Computed values

Si2N2O (space group Cmc2_1, no. 36), Cr_Si center, charge +1, spin 1/2, about C1 symmetry, nucleus: Cr with 1 O at 1.70 Å and 3 N at 1.75 to 1.77 Å, part of the defect and with the most spin by r²SCAN on HSE06 geometries (remark: transition-metal guests' couplings missed their lab check; the orbital term is left out, and may be large; in a test radical the isotropic part was over 25% off the all-electron value) -> axial part (A∥ − A_iso)/2 of the ⁵³Cr hyperfine tensor -18.6 MHz